Calculated properties

Compound & Space group & Method & Result & observed \\
\hline
K2 N4 Nb1 Ta1 & I-4, tetragonal & r²SCAN & theoretical energy band gap 2.78 eV & - \\
Al4CO4 & I-4 & r²SCAN & ΔE_f -2.44 eV/atom & Al4CO4 (phase not stated): formation enthalpy = -557.8 kcal/mol, or -2.688 eV/atom (298 K, critically assessed value) \\
Ge1 S2 Sn1 & Pmc2_1, orthorhombic & r²SCAN+rVV10 & net spin moment 0.00 Bohr magnetons per atom & - \\
Bi2 Li4 O5 & P2/c, monoclinic & r²SCAN & ΔE_f -1.68 eV/atom & - \\